Calculated properties

1. a shorted capacitor of polar (Pca21) Hf0.5Zr0.5O2 (001) between W(110) electrodes, 8 cation planes thick, ordered alloy, bcc W strained to fit the film, abrupt single-domain model, polarization counted from cubic fluorite, with Hf in place of all the outermost cations at its top interface, polarized toward the top interface, at the interface that the polarization points toward: r2SCAN+rVV10 (remark: not checked against measurements) interfacial separation (outermost film cations to first electrode plane) 2.54 Å, buckling of the interfacial electrode plane 0.35 Å, QTAIM charge per unit area on the closer half of the electrode -0.19 e/nm², Bader atomic charge averaged over the film's outermost O atoms -1.26 e, furthest extent of the film's oxygen beyond its last cation layer towards the electrode 0.86 Å